Simulation summary

Within PBEsol ΔSCF on r2SCAN+rVV10 geometries, a C atom (bonded to 2 H and C, and to Hf of the surface) of intact adsorbed C2H4 on bare monoclinic-phase HfO2 (001) substrate (surface coverage 0.95 nm⁻²) (remark: not checked against measurements; the surface is metastable, as it has a lower form; a bond of the surface opens) is found to have a C 1s core-level shift with respect to C bound to 2 H and another C in gaseous C2H4 of -2.11 eV.
Within r2SCAN on HSE06 geometries, the Be-Sc pair (Be_Si–Sc_Si) in 4H-carborundum (4H polytype, charge -2, spin 1/2, on the hexagonal site of Si and the quasi-cubic site of Si, about Cs symmetry, nucleus: C with 2 Si at 1.83 Å, 1 Be at 1.88 Å and 1 Sc at 2.11 Å, with the most spin) is found to have a Voronoi spin population of the atom of 0.585 electrons.
(La, H)-codoped HfO2 in the antipolar Pbca structure (3.12% cation and 1.56% anion substitution, respectively) (zero external stress, random alloy modelled by one Hf31LaO63H SQS) was studied in HSE06 on r2SCAN+rVV10 geometries (remark: not checked against measurements), where its ΔE_HOMO relative to the polar Pca2_1 phase, aligned at the anions equals -0.06 eV and its CBO with respect to the polar Pca21 phase, aligned at the anions equals -0.11 eV.
Within r2SCAN ΔSCF on HSE06 geometries, a C atom (bonded to 1 H at 1.09 Å, 1 C at 1.70 Å and 2 Si at 1.86 to 1.87 Å; 3.8 Å from the defect's centre; 0.1 Å into the amorphous SiO2 from the interface at the Si face (0001) of 4H-SiC) at an O vacancy (charge +2; 2.7 Å into the amorphous SiO2 from the interface at the Si face (0001) of 4H-SiC) in a stack of SiO2 on 4H-SiC(0001) and (000-1) (remark: atoms' shifts narrowly missed their lab check; one small model of the interface; a final state kept from drawing electrons into an empty level; not converged with the cell's size) is found to have a ΔE_B(C 1s) relative to the same atom in the defect-free system of 2.37 eV.